Computed values

Ga2AsSb [R3m] by PBE (remark: doubtful) -> D(E) averaged from about 0.2 eV below to about 0.2 eV above E_F 0.025 states/eV per atom
TiSe2, sheet, +2.4% biaxial strain in its plane by PBE -> D(E) averaged from about 0.2 eV below to about 0.2 eV above E_F 0.246 states/eV per atom, energy difference ΔE with respect to the unstrained lattice 9.141 meV atom⁻¹, avg. in-plane σ_2D (tension > 0) 1.741 N/m
orthorhombic CoAg [Cmmm, orthorhombic] by PW91 -> D(E) averaged from about 0.2 eV below to about 0.2 eV above E_F 0.974 states/eV per atom, spin polarisation near the Fermi level -68.98 %, largest atomic spin magnetic moment 1.733 μ_B
TaNbC2 [P-6m2], -0.8% biaxial strain in the (0001) plane by LDA -> D(E) averaged from about 0.2 eV below to about 0.2 eV above E_F 0.768 states/eV per atom, Fermi-surface average of v_F 3.583 10⁵ m/s, energy difference ΔE with respect to the unstrained lattice 3.056 meV atom⁻¹, average of the two in-plane principal stresses (tension taken as positive) -5.403 GPa
tetragonal Sc2Li2Sn [P4/mbm, tetragonal] by r2SCAN -> D(E) averaged from about 0.2 eV below to about 0.2 eV above E_F 1.074 states/eV per atom
SnGeTe4, 2D form by revPBE -> D(E) averaged from about 0.2 eV below to about 0.2 eV above E_F 0.624 states/eV per atom
TiSSe [P-3m1] by PBE+D3(BJ) -> D(E) averaged from about 0.2 eV below to about 0.2 eV above E_F 0.275 states/eV per atom
hexagonal PbBi5 [P-62m, hexagonal], under 6 GPa pressure by PBEsol (remark: doubtful) -> D(E) averaged from about 0.2 eV below to about 0.2 eV above E_F 0.520 states/eV per atom
rhombohedral PdCoOS [R3m, rhombohedral] by PBEsol (remark: doubtful) -> D(E) averaged from about 0.2 eV below to about 0.2 eV above E_F 0.396 states/eV per atom
trigonal Mo2Ru2CN3 [P3m1, trigonal], under 12 GPa pressure by LDA -> D(E) averaged from about 0.2 eV below to about 0.2 eV above E_F 0.816 states/eV per atom
cubic Ti5W3 [Im-3m, cubic] by WC -> D(E) averaged from about 0.2 eV below to about 0.2 eV above E_F 1.675 states/eV per atom
monoclinic PtSbSe3 [C2/m, monoclinic] by PBEsol -> D(E) averaged from about 0.2 eV below to about 0.2 eV above E_F 0.433 states/eV per atom
MoRu2Al [Fm-3m] by BLYP -> D(E) averaged from about 0.2 eV below to about 0.2 eV above E_F 1.062 states/eV per atom, Fermi-surface average of v_F 2.200 10⁵ m/s
beta-nickel monoaluminide by BLYP -> D(E) averaged from about 0.2 eV below to about 0.2 eV above E_F 0.428 states/eV per atom, Fermi-surface average of v_F 7.006 10⁵ m/s
TaVB2 [R-3m] by LDA -> D(E) averaged from about 0.2 eV below to about 0.2 eV above E_F 0.257 states/eV per atom, Fermi-surface average of v_F 4.545 10⁵ m/s
rhombohedral HfCrCSi [R3m, rhombohedral] by WC -> D(E) averaged from about 0.2 eV below to about 0.2 eV above E_F 0.602 states/eV per atom, Fermi-surface average of v_F 2.338 10⁵ m/s
Mo4FeCoB4 [P4/m], +2% biaxial strain in the (110) plane by r²SCAN+rVV10 -> D(E) averaged from about 0.2 eV below to about 0.2 eV above E_F 0.528 states/eV per atom, spin polarisation near the Fermi level -6.10 %, largest atomic spin magnetic moment 2.380 μ_B
HgGeO3 [R32], -1% biaxial strain in the (0001) plane by PBEsol (remark: doubtful) -> D(E) averaged from about 0.2 eV below to about 0.2 eV above E_F 0.035 states/eV per atom
monoclinic Ge4Si3C [Cm, monoclinic], -1.2% (001) biaxial strain by GFN1-xTB (tight binding) -> D(E) averaged from about 0.2 eV below to about 0.2 eV above E_F 0.184 states/eV per atom, energy difference ΔE with respect to the unstrained lattice 2.493 meV atom⁻¹, average of the two in-plane principal stresses (tension taken as positive) -1.628 GPa
tetragonal BaCaCr2O6 [P4/mmm, tetragonal], alternating spin-up and spin-down (001) planes by PBEsol+U -> D(E) averaged from about 0.2 eV below to about 0.2 eV above E_F 0.480 states/eV per atom, largest atomic spin magnetic moment 2.089 μ_B
monoclinic AgInCuSn [Pm, monoclinic], -2.4% (001) biaxial strain by LDA -> D(E) averaged from about 0.2 eV below to about 0.2 eV above E_F 0.336 states/eV per atom, energy difference ΔE with respect to the unstrained lattice 5.560 meV atom⁻¹, average of the two in-plane principal stresses (tension taken as positive) -1.906 GPa
trigonal AuAlO2 [P3m1, trigonal] by LAK (remark: doubtful) -> D(E) averaged from about 0.2 eV below to about 0.2 eV above E_F 0.444 states/eV per atom
PbGeCSi [Pm], +0.5% biaxial strain in the (001) plane by PBEsol (remark: doubtful) -> D(E) averaged from about 0.2 eV below to about 0.2 eV above E_F 0.212 states/eV per atom
tetragonal WMoS6 [P4mm, tetragonal] by PBEsol -> D(E) averaged from about 0.2 eV below to about 0.2 eV above E_F 0.269 states/eV per atom
tetragonal Ni6SbTe2 [I4mm, tetragonal] by r2SCAN -> D(E) averaged from about 0.2 eV below to about 0.2 eV above E_F 0.638 states/eV per atom
delta-tungsten mononitride [P-6m2, hexagonal], (0001)-plane biaxial strain: -2.25%, cell clamped out of plane by AM05 -> D(E) averaged from about 0.2 eV below to about 0.2 eV above E_F 0.468 states/eV per atom, Fermi-surface average of v_F 7.694 10⁵ m/s, energy difference ΔE with respect to the unstrained lattice 31.59 meV atom⁻¹, average of the two in-plane principal stresses (tension taken as positive) -22.57 GPa
tetragonal V2OTeI2 [P4mm, tetragonal], under 8 GPa pressure by LDA -> D(E) averaged from about 0.2 eV below to about 0.2 eV above E_F 0.670 states/eV per atom
orthorhombic CoPdNi2 [Pmm2, orthorhombic], +2.4% (010) biaxial strain by PBEsol -> D(E) averaged from about 0.2 eV below to about 0.2 eV above E_F 1.459 states/eV per atom, Fermi-surface average of v_F 2.007 10⁵ m/s, spin polarisation near the Fermi level -78.36 %, largest atomic spin magnetic moment 1.835 μ_B, energy difference ΔE with respect to the unstrained lattice 13.97 meV atom⁻¹, average of the two in-plane principal stresses (tension taken as positive) 7.546 GPa
rhombohedral CoPSe3 [R-3, rhombohedral] by vdW-DF-cx -> D(E) averaged from about 0.2 eV below to about 0.2 eV above E_F 0.356 states/eV per atom
rhombohedral CuAlCr2Te6 [R3, rhombohedral] by PBE -> D(E) averaged from about 0.2 eV below to about 0.2 eV above E_F 0.499 states/eV per atom, spin polarisation near the Fermi level 26.43 %, largest atomic spin magnetic moment 2.801 μ_B
TaWAs2 [Pmm2], -1.5% uniaxial strain along [001] by LDA -> D(E) averaged from about 0.2 eV below to about 0.2 eV above E_F 0.387 states/eV per atom, Fermi-surface average of v_F 4.773 10⁵ m/s
LaMnRuSi2 [I-4m2] by PBEsol -> D(E) averaged from about 0.2 eV below to about 0.2 eV above E_F 0.490 states/eV per atom, spin polarisation near the Fermi level -3.44 %, largest atomic spin magnetic moment 2.458 μ_B